compound & symmetry & case & method & remark & change in net magnetic moment per vacancy [μB] \\
\hline
NiZn10Si9P20 & I-4 & neutral Zn vacancy & r2SCAN meta-GGA & - & -2.14 \\
orthorhombic Pr₂PdTiO₇ & No. 74 & neutral O vacancy & DFT (PBEsol) & 4f moments left out & 0.00 \\